First-principles data

r²SCAN gives HfTi<sub>5</sub>Si<sub>6</sub> in Pmmm (at 10 GPa) an atomic volume of 14 Å^3/atom.